First-principles data

At the r2SCAN level, a Mg–B defect pair (Mg_{Si}–B_{C}) in 4H-SiC (on the quasi-cubic site of C and the quasi-cubic site of Si, net spin 1 μB at charge -2 and 0 μB at charge -3) (remark: the pair isn't bound at some charges; one charge would lose its carrier to a band; such values missed their lab check) shows a full width at half maximum of the emission band at 0 K for hole capture at charge -3 of 0.39 eV.
At the HISS level, a H–Ti defect pair (H_{i}–Ti_{Hf}) in m-HfO2 (spin magnetic moments of 0 and 1 μB in charge states -1 and -2, respectively, metastable in charge state -2) (remark: one charge is never the lowest (negative U); the pair isn't bound at some charges; one vibration describes it poorly; the host also self-traps holes; such values missed their lab check) shows a full width at half maximum of the emission band at 0 K for hole capture at charge -2 of 0.39 eV.